Computed values

Pt2SnZrSe8 (space group C2/m, No. 12); OFR2 (remark: doubtful: it includes the strain energy of another functional's geometry); relative energy vs. P2/m ordering -16.68 meV atom⁻¹
NbZrW2C4 (space group Imma), Imma order with 46% unlike pairs; hybrid DFT (HSE06) (remark: doubtful: it includes the strain energy of another functional's geometry); relative energy vs. P2/m ordering -0.876 meV atom⁻¹
YCd2SrTe4 (space group Imma, No. 74), ordered Imma structure with 46% unlike-atom pairs; DFT-PBEsol; relative energy vs. P2/m ordering 0.739 meV atom⁻¹
PbCdCs2O4 (space group P-1, No. 2); B3PW91 (remark: doubtful: it includes the strain energy of another functional's geometry); relative energy vs. P2/m ordering -4.284 meV atom⁻¹
ScY2LaP4 (space group Imma, No. 74), ordered Imma structure with 62% unlike-atom pairs; DFT-PBEsol; relative energy vs. P2/m ordering 11.77 meV atom⁻¹
YScTl2Se4 (space group P1); hybrid DFT (HSE06) (remark: doubtful: it includes the strain energy of another functional's geometry); relative energy vs. P2/m ordering -2.490 meV atom⁻¹
PtLa4SeS2 (space group Imma, No. 74), ordered Imma structure with 62% unlike-atom pairs; hybrid DFT (HSE06) (remark: doubtful: it includes the strain energy of another functional's geometry); relative energy vs. P2/m ordering 7.301 meV atom⁻¹
ordered CdHf0.5Zr0.5N2 (space group Imma, No. 74), ordered Imma structure with 62% unlike-atom pairs; DFT (LDA) (remark: doubtful: it includes the strain energy of another functional's geometry); relative energy vs. P2/m ordering 97.95 meV atom⁻¹
Mg2ZrTaN4 (space group Cmmm); hybrid DFT (HSE06) (remark: doubtful: it includes the strain energy of another functional's geometry); relative energy vs. P2/m ordering -29.92 meV atom⁻¹
ordered CrTa0.5Nb0.5C2 (space group Cmmm, No. 65); HISS (remark: doubtful: it includes the strain energy of another functional's geometry); relative energy vs. P2/m ordering 5.348 meV atom⁻¹
LaCdSrBaTe4 (space group Imma, No. 74), ordered Imma structure with 50% unlike-atom pairs; hybrid DFT (HSE06) (remark: doubtful: it includes the strain energy of another functional's geometry); relative energy vs. P2/m ordering 1.505 meV atom⁻¹
Sn2PbCaTe4 (space group Cmmm, No. 65); hybrid DFT (HSE06); relative energy vs. P2/m ordering -9.016 meV atom⁻¹
CoPtSe4 (space group C2/m); HSEsol (remark: doubtful: it includes the strain energy of another functional's geometry); relative energy vs. P2/m ordering 0.919 meV atom⁻¹
Ni2GaSnAl (space group Cm); hybrid DFT (HSE06) (remark: doubtful: it includes the strain energy of another functional's geometry); relative energy vs. P2/m ordering -12.83 meV atom⁻¹
Ba4GeTeIBr (space group Imma, No. 74), ordered Imma structure with 50% unlike-atom pairs; DFT (r2SCAN); relative energy vs. P2/m ordering 0.370 meV atom⁻¹
Ba2SrCaS4 (space group Cmmm); PET-OMat-S+D3(BJ) (machine-learned potential); relative energy vs. P2/m ordering 45.95 meV atom⁻¹
ordered Sr0.5Ca0.5Sn0.5Ge0.5Se2 (space group P-1, No. 2); r2SCAN+rVV10; relative energy vs. P2/m ordering -21.58 meV atom⁻¹
PbCdLi2O4 (space group Cmmm, No. 65); SevenNet-l3i5 (machine-learned potential); relative energy vs. P2/m ordering 13.89 meV atom⁻¹
Sc3AlN4 (space group R-3m); DFT-PBEsol; relative energy vs. P2/m ordering -36.93 meV atom⁻¹
Ag3Rb2KO6 (space group C2/m, No. 12), ordered C2/m structure with 33% unlike-atom pairs; hybrid DFT (HSE06); relative energy vs. P2/m ordering 0.750 meV atom⁻¹
Sn2PbMgTe4 (space group Imma, No. 74), ordered Imma structure with 62% unlike-atom pairs; hybrid DFT (HSE06) (remark: doubtful: it includes the strain energy of another functional's geometry); relative energy vs. P2/m ordering 1.636 meV atom⁻¹
Ag2SnBiTe4 (space group Cmmm); WC (remark: doubtful: it includes the strain energy of another functional's geometry); relative energy vs. P2/m ordering 84.45 meV atom⁻¹
AgCa2SbS4 (space group Cmmm, No. 65); WC (remark: doubtful: it includes the strain energy of another functional's geometry); relative energy vs. P2/m ordering -79.80 meV atom⁻¹
Mg2HfTiN4 (space group P1); DFT (LDA) (remark: doubtful: it includes the strain energy of another functional's geometry); relative energy vs. P2/m ordering -4.193 meV atom⁻¹
ordered GaSe0.5S0.5 (space group P2_1/m, No. 11); HSE06+D3; relative energy vs. P2/m ordering 0.691 meV atom⁻¹
HgSn2PbSe4 (space group Imma, No. 74), ordered Imma structure with 46% unlike-atom pairs; TM (remark: doubtful: it includes the strain energy of another functional's geometry); relative energy vs. P2/m ordering 0.532 meV atom⁻¹
CdSrBa2Te4 (space group Cmmm, No. 65); DFT-PBEsol; relative energy vs. P2/m ordering 43.97 meV atom⁻¹
Sc4PSeS2 (space group Imma, No. 74), ordered Imma structure with 62% unlike-atom pairs; BLYP (remark: doubtful: it includes the strain energy of another functional's geometry); relative energy vs. P2/m ordering 16.80 meV atom⁻¹
ordered Li0.5Na0.5BiTe2 (space group Imma, No. 74), ordered Imma structure with 62% unlike-atom pairs; DFT (LDA) (remark: doubtful: it includes the strain energy of another functional's geometry); relative energy vs. P2/m ordering 59.59 meV atom⁻¹
HgSn2PbTe4 (space group Imma, No. 74), ordered Imma structure with 62% unlike-atom pairs; DFT (LDA) (remark: doubtful: it includes the strain energy of another functional's geometry); relative energy vs. P2/m ordering 2.147 meV atom⁻¹
Y4GeBiSe2 (space group Imma, No. 74), ordered Imma structure with 46% unlike-atom pairs; GAM (remark: doubtful: it includes the strain energy of another functional's geometry); relative energy vs. P2/m ordering 0.247 meV atom⁻¹
SrMgNiPdSi2 (space group Cm); PET-OMat-S (machine-learned potential); relative energy vs. P2/m ordering 11.29 meV atom⁻¹